Computed values

Y/F co-substituted tetragonal Hf0.5Zr0.5O2 of space group P42/nmc, with Y on 6.25% of cation sites and F on 3.12% of anion sites, zero stress, one Hf15Zr15Y2O62F2 special quasirandom structure (SQS)
functional: HSE06
remark: not checked against measurements; the tetragonal cell is distorted, and is tetragonal only on average
pseudocubic short-axis length: 5.101 Å
intermediate pseudo-cubic cell parameter: 5.106 Å
longest pseudocubic lattice constant: 5.211 Å

(Mg, Ta)-codoped t-ZrO2 (P42/nmc) with dopants on 3.12% and 6.25% of cation sites, respectively, zero stress, one Zr29Ta2MgO64 special quasirandom structure (SQS)
functional: LDA
remark: not checked against measurements
pseudocubic short-axis length: 5.023 Å
intermediate pseudo-cubic cell parameter: 5.025 Å
longest pseudocubic lattice constant: 5.106 Å

antipolar orthorhombic (Pbca) ZrO2 with Ce on 12.5% of the cation sites, stress-free, one quasi-random Zr28Ce4O64 cell
functional: r2SCAN+rVV10
pseudocubic short-axis length: 5.090 Å
intermediate pseudo-cubic cell parameter: 5.136 Å
longest pseudocubic lattice constant: 5.295 Å

antipolar Pbca phase of ZrO2 with Sr substituted on 3.12% of the cation sites and 1.56% of the O sites vacant for charge compensation, on a (001) polar-phase template at -1% epitaxial strain, in its own energetically favored orientation, one Zr31SrO63 quasirandom configuration
functional: r2SCAN+rVV10
remark: not checked against measurements
pseudocubic short-axis length: 5.015 Å
intermediate pseudo-cubic cell parameter: 5.134 Å
longest pseudocubic lattice constant: 5.229 Å

tetragonal (P42/nmc) phase of ZrO2 doped with Ba on 3.12% of cation sites, with 1.56% of the O sites vacant for charge compensation, on a (111) polar-phase template at +3% epitaxial strain, in its own energetically favored orientation, one Zr31BaO63 quasirandom configuration
functional: LDA
remark: not checked against measurements; the tetragonal cell is distorted, and is tetragonal only on average
pseudocubic short-axis length: 5.125 Å
intermediate pseudo-cubic cell parameter: 5.132 Å
longest pseudocubic lattice constant: 5.183 Å

strontium-doped tetragonal ZrO2 (P42/nmc) with a dopant cation fraction of 6.25%, compensating oxygen vacancies at a site fraction of 3.12% and the dopants filling neighboring cation planes one by one along the polar phase's c direction, no applied stress or strain, modeled with a Zr30Sr2O62 cell
functional: PBEsol
remark: not checked against measurements; the tetragonal cell is distorted, and is tetragonal only on average
pseudocubic short-axis length: 5.117 Å
intermediate pseudo-cubic cell parameter: 5.136 Å
longest pseudocubic lattice constant: 5.160 Å

tetragonal (P42/nmc) phase of HfO2 doped with Sr on 3.12% of cation sites, with 1.56% of the O sites vacant for charge compensation, on a (111) polar-phase template at +1% epitaxial strain, in its own energetically favored orientation, one Hf31SrO63 quasirandom configuration
functional: PBEsol
remark: not checked against measurements; the tetragonal cell is distorted, and is tetragonal only on average
pseudocubic short-axis length: 5.090 Å
intermediate pseudo-cubic cell parameter: 5.102 Å
longest pseudocubic lattice constant: 5.161 Å

Ti-doped tetragonal Hf0.5Zr0.5O2 (P42/nmc) with 12.5% of the cation sites substituted, on a (111) polar-phase template at 0% epitaxial strain, in its own energetically favored orientation, one Hf14Zr14Ti4O64 quasirandom configuration
functional: LDA
remark: not checked against measurements; the tetragonal cell is distorted, and is tetragonal only on average
pseudocubic short-axis length: 4.995 Å
intermediate pseudo-cubic cell parameter: 4.999 Å
longest pseudocubic lattice constant: 5.175 Å

Ge-doped polar orthorhombic Hf0.5Zr0.5O2 (Pca2₁) with Ge on 6.25% of cation sites, on a (001) polar-phase template at +1% epitaxial strain, in its own energetically favored orientation, one Hf15Zr15Ge2O64 quasirandom configuration
functional: PBEsol
remark: not checked against measurements
pseudocubic short-axis length: 4.991 Å
intermediate pseudo-cubic cell parameter: 5.064 Å
longest pseudocubic lattice constant: 5.320 Å

antipolar orthorhombic (Pbca) ZrO2 with Y on 6.25% of the cation sites and Ta on 6.25% of the cation sites, stress-free, one quasi-random Zr28Y2Ta2O64 cell
functional: r²SCAN
remark: not checked against measurements
pseudocubic short-axis length: 5.054 Å
intermediate pseudo-cubic cell parameter: 5.105 Å
longest pseudocubic lattice constant: 5.271 Å

antipolar orthorhombic (Pbca) ZrO2 with La on 12.5% of the cation sites and F on 6.25% of the anion sites, stress-free, one quasi-random Zr28La4O60F4 cell
functional: r²SCAN
remark: not checked against measurements
pseudocubic short-axis length: 5.143 Å
intermediate pseudo-cubic cell parameter: 5.201 Å
longest pseudocubic lattice constant: 5.330 Å

Hf0.5Zr0.5O2 with the monoclinic P21/c structure, Gd acceptors on 6.25% of the cation sublattice, O-site vacancies (1.56%) providing charge compensation, on a (001) polar-phase template at +3% epitaxial strain, in its own energetically favored orientation, one Hf15Zr15Gd2O63 quasirandom configuration
functional: LDA
remark: not checked against measurements
pseudocubic short-axis length: 5.082 Å
intermediate pseudo-cubic cell parameter: 5.166 Å
longest pseudocubic lattice constant: 5.369 Å

Hf0.5Zr0.5O2 with the monoclinic P21/c structure, Eu acceptors on 18.8% of the cation sublattice, O-site vacancies (4.69%) providing charge compensation, zero stress, one Hf13Zr13Eu6O61 special quasirandom structure (SQS)
functional: PBEsol
remark: not checked against measurements
pseudocubic short-axis length: 5.201 Å
intermediate pseudo-cubic cell parameter: 5.227 Å
longest pseudocubic lattice constant: 5.338 Å

tetragonal (P42/nmc) HfO2 with Si on 12.5% of the cation sites, with the dopants filling adjacent cation planes in turn, normal to the polar phase's a axis, stress-free, Hf28Si4O64 cell
functional: r2SCAN+rVV10
remark: not checked against measurements; the tetragonal cell is distorted, and is tetragonal only on average
pseudocubic short-axis length: 5.041 Å
intermediate pseudo-cubic cell parameter: 5.069 Å
longest pseudocubic lattice constant: 5.124 Å

tetragonal (P42/nmc) ZrO2 with Ce on 3.12% of the cation sites, stress-free, one quasi-random Zr31CeO64 cell
functional: LDA
pseudocubic short-axis length: 5.042 Å
intermediate pseudo-cubic cell parameter: 5.042 Å
longest pseudocubic lattice constant: 5.118 Å

polar orthorhombic (Pca21) HfO2, on a (111) polar-phase template at -3% epitaxial strain, each phase in its own minimum-energy orientation
functional: r2SCAN+rVV10
remark: not checked against measurements
pseudocubic short-axis length: 4.973 Å
intermediate pseudo-cubic cell parameter: 4.990 Å
longest pseudocubic lattice constant: 5.161 Å